F on O's site in amorphous Ga-Zn oxide (Ga:Zn = 1:1) (at an O site originally bonded to Ga at 1.83 Å, Zn at 1.97 Å, Zn at 2.07 Å, Zn at 2.31 Å) was studied in DD-PBE0 (remark: a learned potential made the glass; not checked against measurements; one site in one model), where its Fermi level, counted upwards from the conduction band minimum, at which the ion takes two electrons and parts into a neutral O vacancy and a distant ion (charge +1) equals -0.54 eV.
Hf on Y's site next to a vacancy of O in cubic Y2O3 (Ia-3) (in its lowest form at each charge) was studied in r2SCAN meta-GGA (remark: not checked against measurements), where its lowest principal value of the elastic dipole tensor for q = +1, E$_F$ = E$_{VBM}$ (positive = expansive) equals -7.9 eV, its median eigenvalue of P$_{ij}$ for q = +1 and E$_F$ = E$_v$ (positive = lattice expansion) equals -6.1 eV and its P$_{max}$(q = +1, E$_F$ = E$_{VBM}$), largest eigenvalue of the elastic dipole tensor (positive = expansion) equals -4.1 eV.
Within ωB97M-V//ωB97X-D3(BJ), the gas-phase abstraction Ru(η4-C4H6)(η6-C6H5Et) + NH$_2$ → Ru(cyclo[C(CHCH$_3$)CHCHCHCHCH])(CH$_2$CHCHCH$_2$) + NH$_3$ (PhEt: ethylbenzene) (remark: this method missed its lab check on transition metals' reaction enthalpies) is found to have an enthalpy of reaction at 298 K of -69.7 kJ mol⁻¹, a free enthalpy of reaction Δ$_r$G at 100 °C and 1 bar of -71.3 kJ mol⁻¹, a free enthalpy of reaction Δ$_r$G at 200 °C and 1 bar of -72.0 kJ mol⁻¹, a free enthalpy of reaction Δ$_r$G at 300 °C and 1 bar of -72.8 kJ mol⁻¹ and a free enthalpy of reaction Δ$_r$G at 400 °C and 1 bar of -73.7 kJ mol⁻¹.
Si_2O≡Si dangling bond near the Si(001)/HfSiO$_4$ interface (0.7 Å into the Si from interface 1, the upper (001) face of Si against HfSiO4, total charge 0, reaction: among the atoms of Si• + HCl, a step that breaks O-Hf and O-H and forms Si-H and Si-Cl) was studied in HSE06 hybrid DFT (remark: one path at one site in one model; a more direct path may be much lower; not checked against measurements), where its barrier height for the reverse reaction equals 1.27 eV.
An O atom (bonded to 1 In and 3 Zn; 2.86 Å from the defect) at an O vacancy with one H 2.4 Å away (charge -1; as H on metal; the missing O was bonded to 1 In and 2 Zn; the metals nearest to the vacant site are Zn at 1.5 Å, Zn at 1.6 Å, In at 2.4 Å, Zn at 2.8 Å and Zn at 2.9 Å) in amorphous In-Ga-Zn oxide (In:Ga:Zn = 5:1:6) was studied in HSE06 on r2SCAN geometries (remark: such values missed their lab check; a learned potential made the glass; it may ionize in a larger cell; metals trap two of the electrons, and in HSE06 such forms are almost never as stable as charge +1), where its ¹⁷O quadrupole coupling constant (C_Q) equals 0.91 MHz.
SiHCl$_3$/TaSi$_2$(10$\bar{1}$2) (Si-terminated, Si precoverage 11.8 nm⁻²) (1.53 nm² cell) was studied in rev-vdW-DF2, where its longest Cl–Si bond in the adsorbed species equals 2.05 Å and its intra-adsorbate Si–H bond length equals 1.48 Å.
Li-doped ZnSe (F-43m, 3.4×10²⁰ cm⁻³, 1.56% of Zn sites substituted) (periodic array of neutral dopants, at the undoped r2SCAN lattice, no spin-orbit coupling) was studied in TASK on r2SCAN geometries (remark: the same calculation in HSE06 missed its lab check), where its calculated ΔE$_g$ (undoped host, same hole density, jellium background) equals 0.012 eV, its blue shift of the absorption edge of the undoped host at the same hole concentration in jellium equals 0.184 eV, its hole optical effective mass (undoped host, same hole concentration, jellium background) equals 0.682 mₑ and its unscreened plasmon energy of the undoped host at matched hole density in a homogeneous neutralizing background equals 0.833 eV.
Hf-site Ni in monoclinic hafnium oxide (P2$_1$/c) (charge -2, 2 unpaired electrons, no free-carrier scattering, 1e20 defects/cm³, axes a < b < c) was studied in r2SCAN + T-matrix and Boltzmann transport (remark: this method missed its lab check on dopants that give free carriers; the defect's scattering is probably a little low; leaves out scattering by the defect's spin or reorientation; the host's anharmonic force constants fit less well than usual), where its κ$_L$ along a at room temperature equals 11.2 W/mK, its κ$_{ph}$ (∥ b, T = 300 K) equals 12.4 W/mK and its κ$_{lat}$ normal to the ab plane at room temperature equals 9.70 W/mK.
the product-side complex in the gas-phase protolytic ligand exchange Pt(NH$_2$)F$_5$ + NH$_3$ → Pt(NH$_2$)$_2$F$_4$ + HF (triplet) was studied in PBE0-D3(BJ)//ωB97X-D3(BJ) (remark: not checked against measurements; strong spin-orbit coupling is left out), where its 298 K enthalpy referenced to the isolated reactants equals -181.2 kJ mol⁻¹.
Al on Hf's site next to N on O's site in HfZrO4 (Pc) (polar orthorhombic phase, Hf and Zr in alternate (001) planes, charge +3, spin 1/2, on the O site with 2 Hf and 1 Zr at a mean 2.11 Å, about C1 symmetry, nucleus: Al with 4 O at 1.79 to 1.89 Å, 1 N at 1.94 Å, 1 Hf at 2.91 Å and 1 Zr at 2.93 Å, part of the defect, 1.94 Å from the atom with the most spin) was studied in DD-PBE0 on HSE06 geometries, where its aluminum-27 nuclear quadrupole coupling eQV_zz/h equals 12.9 MHz and its net spin within the atom's Voronoi cell equals 0.017 electrons.
Within binary-encounter-Bethe (BEB) theory on G0W0 levels//ωB97X-D3(BJ), gaseous tBuCOOH (name: pivalic acid) (remark: not checked against measurements) is found to have a σ$_{ion}$ (total, electron impact, 12 eV) of 0.105 Å², a σ$_{ion}$ (total, electron impact, 15 eV) of 1.28 Å², a σ$_{ion}$ (total, electron impact, 20 eV) of 4.72 Å², a σ$_{ion}$ (total, electron impact, 30 eV) of 10.1 Å², a σ$_{ion}$ (total, electron impact, 50 eV) of 15.0 Å² and a σ$_{ion}$ (total, electron impact, 70 eV) of 16.3 Å².
Within LC-ωPBE-D3(BJ)/SMD//B3LYP-D4, H$_3$PO$_4$ attack on a Si(OSiH$_3$)(OH)$_2$-OSiH$_3$ cluster representing SiO$_2$ with Si–O bond rupture in aqueous medium (2 further explicit waters, etchant at 1 mol/L, associative path) (remark: this method missed its lab check; the change with temperature is unreliable) is found to have a log10 of the per-bond transition state theory rate in s⁻¹ at 80 °C in 1 M etchant of 1.9 and a log10 of the per-bond transition state theory rate in s⁻¹ at 160 °C in 1 M etchant of 1.9.